Compound & Space group & Theory & εd of occupied Au states [eV] \\
\hline
PdPtAu & P4/nmm & r2SCAN meta-GGA & -4.13 \\